LaCoGa6 (P4/mmm) / r2SCAN+SOC / mean density of states in a window of roughly ±0.4 eV centred on E_F 0.395 states/eV per atom
Zn6Zr2Ca (P6/mmm, hexagonal), neutral V_Zn, simulation box of 27 atoms / DFT (LDA) / mean density of states in a window of roughly ±0.4 eV centred on E_F 0.685 states/eV per atom
YCo2In (Pmma), Al substituting for In, 1 in 8 / DFT-r2SCAN / mean density of states in a window of roughly ±0.4 eV centred on E_F 0.700 states/eV per atom / spin polarization around the Fermi energy -33.58 % / total magnetic moment per cell 25.93 Bohr magnetons / largest local spin magnetic moment μ_spin 1.898 Bohr magnetons
B2 neptunium monotelluride, P_Te, 1 in every 16 substituted / PBEsol+SOC / mean density of states in a window of roughly ±0.4 eV centred on E_F 2.491 states/eV per atom / total magnetic moment per cell 68.72 Bohr magnetons / largest local spin magnetic moment μ_spin 3.907 Bohr magnetons / maximum magnitude of the site-projected orbital moment 3.305 Bohr magnetons
Ga4ZnIr (I4/mcm, tetragonal), neutral Ga_Ir, simulation box of 24 atoms / DFT (LDA) / mean density of states in a window of roughly ±0.4 eV centred on E_F 0.370 states/eV per atom
CoIn6 (P4/mmm), Pb substituting for In (site 2 of 3), 1 in 24 / DFT (LDA) / mean density of states in a window of roughly ±0.4 eV centred on E_F 0.637 states/eV per atom
Sr2Ag2PBi (P3m1), neutral Sr vacancy (site 2 of 2), 24-atom cell / r2SCAN+SOC / mean density of states in a window of roughly ±0.4 eV centred on E_F 0.242 states/eV per atom
A15 PdV3, Cd_V, 1 in every 24 substituted / DFT-r2SCAN / mean density of states in a window of roughly ±0.4 eV centred on E_F 1.143 states/eV per atom